First-principles data

Calculations on an O atom (bonded to 2 In and 2 Zn; 2.67 Å from the defect) at an O vacancy (charge 0; the missing O was bonded to 2 In, 1 Ga and 1 Zn; nearest metals Zn at 1.5 Å, Ga at 1.6 Å, In at 2.7 Å, In at 2.7 Å and Zn at 3.2 Å) in amorphous oxide with a metal composition of In:Ga:Zn = 2:1:2 with HSE06 on r2SCAN geometries (remark: such values missed their lab check; a learned potential made the glass; the sign means little, as η is near 1) yield a ¹⁷O quadrupole coupling C_Q (eQV_zz/h) of -1.68 MHz.
Calculations on an O atom (bonded to 1 Ga and 2 Zn; 1.69 Å from the defect) at interstitial H (charge +1; as a hydroxyl; nearest metals Zn at 2.4 Å, Ga at 2.4 Å, Zn at 2.6 Å, In at 2.7 Å and Ga at 2.8 Å) in amorphous oxide with a metal composition of In:Ga:Zn = 1:1:4 with HSE06 on r2SCAN geometries (remark: such values missed their lab check; a learned potential made the glass; includes a lasting rearrangement of the glass; the sign means little, as η is near 1) yield a ¹⁷O quadrupole coupling C_Q (eQV_zz/h) of -3.49 MHz.
Calculations on an O atom (bonded to 2 In, 1 Ga and 1 Zn at 1.92 to 2.27 Å) in amorphous In-Ga-Zn oxide (In:Ga:Zn = 1:2:1) (defect-free, quenched sample 5) with DFT (r2SCAN) (remark: such values missed their lab check; a learned potential made the glass) yield a ¹⁷O quadrupole coupling C_Q (eQV_zz/h) of -2.68 MHz and an electric field gradient asymmetry parameter of 0.56.
Calculations on an O atom (bonded to 2 In and 2 Ga; 3.68 Å from the defect) at an O vacancy with one H 2.9 Å away (charge -1; as H on metal; the missing O was bonded to 3 In and 1 Zn; the metals nearest to the vacant site are In at 1.9 Å, In at 2.1 Å, Zn at 2.2 Å, In at 2.2 Å and In at 3.6 Å) in amorphous oxide with a metal composition of In:Ga:Zn = 4:1:1 with DFT (r2SCAN) (remark: such values missed their lab check; a learned potential made the glass; it may ionize in a larger cell; metals trap two of the electrons, and in HSE06 such forms are almost never as stable as charge +1) yield a ¹⁷O quadrupole coupling C_Q (eQV_zz/h) of -2.31 MHz and an electric field gradient asymmetry parameter of 0.71.
With DFT (r2SCAN), we obtain for an O atom (bonded to 2 Ga and 1 Zn at 1.82 to 1.90 Å) in amorphous oxide with a metal composition of In:Ga:Zn = 1:4:1 (defect-free, melt-quenched sample 4) (remark: such values missed their lab check; a learned potential made the glass) a ¹⁷O quadrupole coupling C_Q (eQV_zz/h) of 5.37 MHz and an electric field gradient asymmetry parameter of 0.33.
With LAK on r2SCAN geometries, we obtain for an O atom (bonded to 1 In and 2 Ga; 2.62 Å from the defect) at interstitial H (charge -1; as a hydroxyl; nearest metals Ga at 2.6 Å, Ga at 2.6 Å, Ga at 2.7 Å, Ga at 2.8 Å and Ga at 3.0 Å) in amorphous indium gallium oxide with an atomic In:Ga ratio of 1:5 (remark: such values missed their lab check; a learned potential made the glass; metals trap two of the electrons, and in HSE06 such forms are almost never as stable as charge +1; includes a lasting rearrangement of the glass; the sign means little, as η is near 1) a ¹⁷O quadrupole coupling C_Q (eQV_zz/h) of -4.75 MHz.
Calculations on an O atom (bonded to 1 Ga and 2 Zn; to 2 Ga and 1 Zn without the defect; 3.76 Å from the defect) at interstitial H (charge +1; as a hydroxyl; nearest metals Ga at 2.4 Å, Zn at 2.6 Å, Zn at 2.9 Å, Ga at 3.2 Å and Zn at 3.2 Å) in amorphous gallium zinc oxide with an atomic Ga:Zn ratio of 1:1 with LAK on r2SCAN geometries (remark: such values missed their lab check; a learned potential made the glass; includes a lasting rearrangement of the glass) yield a ¹⁷O quadrupole coupling C_Q (eQV_zz/h) of 4.36 MHz.
Calculations on an O atom (bonded to 3 Ga at 1.83 to 1.93 Å) in amorphous gallium zinc oxide with an atomic Ga:Zn ratio of 5:1 (defect-free, melt-quenched sample 4) with HSE06 on r2SCAN geometries (remark: such values missed their lab check; a learned potential made the glass) yield a ¹⁷O quadrupole coupling C_Q (eQV_zz/h) of 4.69 MHz.
With HSE06 on r2SCAN geometries, we obtain for an O atom (bonded to 1 Ga and 2 Zn; 3.07 Å from the defect) at interstitial H (charge -1; as a hydroxyl; nearest metals Zn at 2.2 Å, Zn at 2.4 Å, Zn at 2.4 Å, Zn at 2.4 Å and Zn at 2.7 Å) in amorphous gallium zinc oxide with an atomic Ga:Zn ratio of 1:2 (remark: such values missed their lab check; a learned potential made the glass; metals trap two of the electrons, and in HSE06 such forms are almost never as stable as charge +1; includes a lasting rearrangement of the glass) a ¹⁷O quadrupole coupling C_Q (eQV_zz/h) of 4.38 MHz.
Calculations on an O atom (bonded to 1 In and 2 Ga at 1.84 to 2.15 Å) in amorphous oxide with a metal composition of In:Ga:Zn = 2:3:1 (defect-free, melt-quenched sample 5) with DFT (r2SCAN) (remark: such values missed their lab check; a learned potential made the glass) yield a ¹⁷O quadrupole coupling C_Q (eQV_zz/h) of 4.90 MHz and an electric field gradient asymmetry parameter of 0.33.
With HSE06 on r2SCAN geometries, we obtain for an O atom (bonded to 1 In and 3 Ga; to 1 In and 2 Ga without the defect; 3.99 Å from the defect) at an O vacancy (charge +2; the missing O was bonded to 1 In and 2 Ga; nearest metals Ga at 2.1 Å, Ga at 2.2 Å, In at 2.9 Å, In at 3.3 Å and Ga at 3.4 Å) in amorphous In-Ga oxide (In:Ga = 1:2) (remark: such values missed their lab check; a learned potential made the glass; the sign means little, as η is near 1) a ¹⁷O quadrupole coupling C_Q (eQV_zz/h) of -4.04 MHz.
Calculations on an O atom (bonded to 1 In, 1 Ga and 1 Zn; 2.36 Å from the defect) at interstitial H (charge -1; as H on metal; nearest metals Zn at 1.6 Å, Ga at 1.7 Å, Zn at 3.0 Å, Ga at 3.2 Å and In at 3.3 Å) in amorphous InGaZnO₄ generated with a cooling rate of 3 K/ps with LAK on r2SCAN geometries (remark: such values missed their lab check; a learned potential made the glass; usually not the lowest form at this charge) yield a ¹⁷O quadrupole coupling C_Q (eQV_zz/h) of 3.44 MHz.